Computed values

formula; system; functional; remark; ionisation energy (vertical) [eV]; adiabatic ionization energy [eV]; vertical first electron affinity [eV]; EA_adiab [eV]; vertical detachment energy of the anion [eV]
gaseous Sb2; name: diantimony; CCSD(T)//ωB97X-D3(BJ); not checked against measurements; 8.64; 8.37; 1.07; 1.31; 1.19